Calculated properties

- amorphous mixed oxide of indium, gallium and zinc in the atomic proportions 2:3:1, O atom (neighbours Ga at 1.85 Å (which has 4 O), Zn at 1.98 Å (5 O), In at 2.07 Å (4 O)), defect-free, melt-quenched sample 2: r2SCAN ΔSCF (remark: not checked against measurements; a learned potential made the glass) ΔEB(O 1s) with respect to the pristine-film O average 0.62 eV